- FNO adsorbed on α-cristobalite SiO2(101) with 4.9 single silanols per nm², coverage 0.61 per nm², intact: r2SCAN+rVV10 in VASP (remark: this method missed its lab check) adsorption energy (negative if bound) -0.54 eV
- adsorbed TiCl4 on clean In0.5Ga0.5As(110), molecularly adsorbed at 0.69 per nm²: ωB97M-V//r2SCAN+rVV10 (remark: the same calculation in r2SCAN+rVV10 missed its lab check; the alloy is an ordered stand-in) adsorption energy (negative if bound) -1.07 eV
- atomic H adsorbed on Si0.5Ge0.5(100), with OH on each dimer's Si and H on its Ge, on alternate sides of the row, adsorbate loading of 0.82 per nm²: r2SCAN+rVV10 (remark: not checked against measurements; one random arrangement of the alloy; a bond of the surface opens) adsorption energy (negative if bound) -1.53 eV, adsorption energy (against half a free H2 molecule) 0.81 eV
- NMe3 adsorbed on 4H-SiC(0001), with one OH on each top Si atom, molecularly adsorbed at 1.02 per nm²: rev-vdW-DF2//r2SCAN+rVV10 (remark: not checked against measurements; an idealized termination) adsorption energy (negative if bound) -0.56 eV
- atomic I adsorbed on Si-terminated TaSi2(10-12) precovered with 6.5 I per nm², 1.53 nm² of surface per periodic cell: rev-vdW-DF2 (remark: this method missed its lab check on clean surfaces; the search may have missed a lower arrangement of the layer) adsorption energy (negative if bound) -1.36 eV
- NH3 adsorbed on a freestanding MoS2 monolayer with one S vacancy per 16 top-layer S sites, molecularly adsorbed at 0.72 per nm²: RPA@PBEsol//r2SCAN+rVV10 (remark: not checked against measurements) adsorption energy (negative if bound) -0.20 eV
- atomic N adsorbed on bare β-Si3N4(0001), adsorbate loading of 0.67 per nm²: ωB97M-V//r2SCAN+rVV10 (remark: not checked against measurements; the surface is metastable, as it has a lower form) adsorption energy (negative if bound) -3.21 eV, adsorption energy (against half a free N2 molecule) 1.79 eV
- HfCl4/anatase TiO2(001) adsorption system with a bare substrate, molecularly adsorbed at 0.78 per nm²: ωB97M-V//r2SCAN+rVV10 (remark: not checked against measurements; the real surface's reconstruction is left out; a bond of the surface opens) adsorption energy (negative if bound) -4.12 eV
- SiH4 adsorbed on zinc-blende ZnS(110), with one H2S for each top Zn, a third of them split into SH and H, molecularly adsorbed at 0.82 per nm²: r2SCAN+rVV10 (remark: not checked against measurements; the surface is metastable, as it has a lower form) adsorption energy (negative if bound) -0.26 eV
- PF3 adsorbed on Si-terminated tetragonal MoSi2(112): RPBE//rev-vdW-DF2 (remark: the same calculation in rev-vdW-DF2 missed its lab check) adsorption energy (negative if bound) 0.29 eV, formation energy (against HF(g), PH3(g) and H2(g)) -0.73 eV
- cyclo[CH2CH2CH2CH2CHCH] adsorbed on Al-terminated γ-TiAl(110): optB88-vdW//rev-vdW-DF2 (remark: the same calculation in rev-vdW-DF2 missed its lab check) adsorption energy (negative if bound) -0.64 eV, formation energy (against CH4(g) and H2(g)) 4.57 eV
- (3-dimethylaminopropyl)dimethylindium adsorbed on hydroxylated β-Ga2O3(010), with 5.8 terminal OH and 5.8 bridging OH per nm², molecularly adsorbed at 0.73 per nm²: RPBE-D3//r2SCAN+rVV10 (remark: not checked against measurements; partly dissociated, with a bond stretched by over 18%; a bond of the surface opens) adsorption energy (negative if bound) -1.45 eV
- MoO2Cl2 on Ge(100)(2×1) with a single OH and a single H on each dimer, the OH groups aligned on one side of the row, molecularly adsorbed at 0.78 per nm²: RPBE-D3//r2SCAN+rVV10 (remark: not checked against measurements) adsorption energy (negative if bound) -0.94 eV
- Ir(CH2CHCH2)(CO)3 on Ir(211): r2SCAN+rVV10//rev-vdW-DF2 (remark: the same calculation in rev-vdW-DF2 missed its lab check; some starts fell apart, so it may be short-lived) adsorption energy (negative if bound) -4.72 eV, formation energy (against Ir(s), CH4(g), H2O(g) and H2(g)) 6.18 eV
- Al(N(CH3)2)2Cl on Al-terminated Al3Ti(110): RPBE//rev-vdW-DF2 (remark: the same calculation in rev-vdW-DF2 missed its lab check) adsorption energy (negative if bound) -1.31 eV, formation energy (against Al(s), CH4(g), NH3(g), HCl(g) and H2(g)) 1.88 eV
- EtNH2 adsorbed on bare C54-TiSi2(001), molecularly adsorbed at 0.64 per nm²: rev-vdW-DF2 (remark: not checked against measurements; the thin slab distorts; the surface is metastable, as it has a lower form) adsorption energy (negative if bound) -1.47 eV
- HBr(ads) on TiN(111) with NH termination, one NH on every next nitrogen lattice site, molecularly adsorbed at 1.08 per nm²: r2SCAN+rVV10 (remark: not checked against measurements; an idealized termination; at best metastable, as a reacted form is lower in r2SCAN+rVV10) adsorption energy (negative if bound) -0.37 eV
- Al(CH3)3 on Al/Ni-terminated NiAl(110) with preadsorbed acac (2.4 nm⁻²), 1.64 nm² cell, acac: acetylacetonate: RPBE//rev-vdW-DF2 (remark: the same calculation in rev-vdW-DF2 missed its lab check on clean surfaces) adsorption energy (negative if bound) 1.23 eV
- Rh(MeCp)(chd) adsorbed on Rh(211), chd: 1,3-cyclohexadiene: r2SCAN+rVV10//rev-vdW-DF2 (remark: the same calculation in rev-vdW-DF2 missed its lab check; the slab's lower magnetic state isn't used) adsorption energy (negative if bound) -3.70 eV, formation energy (against Rh(s), CH4(g) and H2(g)) 10.98 eV
- adsorbed H2S on amorphous Al2O3 at an OH coverage of 7.2 groups per nm², molecularly adsorbed at 0.90 per nm²: ωB97M-V//r2SCAN+rVV10 (remark: not checked against measurements; one small patch, and a learned potential made the glass; the surface is metastable, as it has a lower form) adsorption energy (negative if bound) -0.53 eV
- clean p(2×2) Si(100) with tilted (buckled) surface dimers and adsorbed SnCl4, molecularly adsorbed at 0.85 per nm²: r2SCAN+rVV10 (remark: this method missed its lab check; partly dissociated, with a bond stretched by over 18%; at best metastable, as a reacted form is lower in r2SCAN+rVV10) adsorption energy (negative if bound) -4.35 eV
- AlCl on Al/Rh-terminated RhAl(110): r2SCAN+rVV10//rev-vdW-DF2 (remark: the same calculation in rev-vdW-DF2 missed its lab check) adsorption energy (negative if bound) -3.56 eV, formation energy (against Al(s), HCl(g) and H2(g)) -2.79 eV
- thiophene adsorbed on bare β-Mo2N(001), coverage 0.69 per nm², intact: vdW-DF2 (remark: the same calculation in r2SCAN+rVV10 missed its lab check; the surface is metastable, as it has a lower form) adsorption energy (negative if bound) -1.61 eV
- Ru(cymene)(chd) adsorbed on Ru(0001) precovered with 5.7 NH per nm², 1.59 nm² cell, chd: 1,3-cyclohexadiene, cymene: p-cymene: rev-vdW-DF2 (remark: this method missed its lab check on clean surfaces) adsorption energy (negative if bound) -1.11 eV